Calculated properties

formula & symmetry & method & remark & result \\
\hline
interface between La and InAs (110) & - & DFT (r2SCAN) & - & interface energy -4.54 J/m² \\
rhombohedral Al2O3 (01-12)/orthorhombic P2O5 (100) junction & - & r2SCAN+rVV10 & - & work of separation 0.400 J/m²; shortest distance across 1.95 Å; interface dipole 0.942 eV \\
rhombohedral RbLuSe2 (10-14)/tetragonal BaTiO3 (210) junction & - & r2SCAN+rVV10 & - & work of separation 1.44 J/m²; shortest distance across 2.21 Å; interface dipole 0.215 eV \\
rhombohedral Ga2O3 (0001) with a zinc-blende AlSb (111)B overlayer & - & r2SCAN+rVV10 with HSE06 band edges & - & valence offset (film less substrate) 3.84 eV; conduction offset (film less substrate) 0.759 eV \\
β-Al0.75In0.25GaO3/β-Al0.5Ga1.5O3 interface on a (010) β-Al0.75In0.25GaO3 substrate & - & a dielectric-dependent hybrid + spin-orbit coupling & this method failed a lab check: barrier for holes & hole barrier from the first layer into the second -0.0480 eV \\
δ-NbN (100)/orthorhombic Pd3S (110) junction & - & r2SCAN+rVV10 & - & work of separation 2.11 J/m²; shortest distance across 2.10 Å; contact potential -1.83 eV \\
marcasite-type NiSb2 (101)/bcc W (100) junction, fit 2 & - & r2SCAN+rVV10 & - & work of separation 3.20 J/m²; shortest distance across 2.60 Å; contact potential 0.262 eV \\
bcc K (110)/cubic RuAl (110) junction & - & r2SCAN+rVV10 & - & work of separation 1.20 J/m²; shortest distance across 2.98 Å; contact potential -2.37 eV \\
trigonal GeO2 (01-11) with a cubic C (110) overlayer, fit 2 & - & r2SCAN+rVV10 with HSE06 band edges & - & valence offset (film less substrate) 1.55 eV; conduction offset (film less substrate) 1.42 eV \\
orthorhombic TaVO5 (100) with a monoclinic AlGa3N4 (010) [wurtzite (11-20)] overlayer & - & r2SCAN+rVV10 with HSE06 band edges & - & valence offset (film less substrate) 1.92 eV; conduction offset (film less substrate) 2.16 eV \\
hexagonal MnTe (10-10) with a chalcopyrite CuAlTe2 (001) overlayer & - & r2SCAN+rVV10 with HSE06 band edges & - & valence offset (film less substrate) -0.556 eV; conduction offset (film less substrate) 0.490 eV \\
TiCrC2 & P63/mmc & DFT (r2SCAN) & - & energy of formation -0.43 eV/atom \\